GaAlSb2 (Cm) by RPBE+D3 => mh* (harmonic average over directions) 0.107 m₀
Al5BN6 (R3), biaxially strained by +1% in the (0001) plane by TPSS => mh* (harmonic average over directions) 0.677 m₀